{"formula": "bare W(110) versus amorphous Si3N4 with 4.3 NH2 and 4.3 NH per nm²", "case": "initial uptake of tetrakis(dimethylamido)hafnium after the inhibitor benzotriazole (100 Pa; a layer with a one-molecule gap in each cell wherever it stays), precursor at 10 Pa", "xc": "transition-state theory on r2SCAN+rVV10 (no better than guessing on published processes)", "remark": "this method missed its lab check on sticking probabilities; first steps on ideal surfaces, not a film's selectivity; one patch of a glass that a learned potential made; the slab has a lower form; this approach missed its lab check on selectivity; uptake on Si3N4 may be too low; uptake on W(110) may be too high", "lg of the substrate-to-substrate uptake rate ratio, W(110) divided by Si3N4, T = 150 °C": 17.2, "lg of the substrate-to-substrate uptake rate ratio, W(110) divided by Si3N4, T = 250 °C": 16.0, "lg of the substrate-to-substrate uptake rate ratio, W(110) divided by Si3N4, T = 350 °C": 15.1}